First-principles data

Task: estimate the HSE12s result for Hf5NbPd4Al6 (Amm2) (remark: doubtful: the cell and its end members may not have kept one structure).
Answer: energy of mixing from Hf3Pd2Al3 and Nb3Pd2Al3 in the P-62m structure 6.615 meV/atom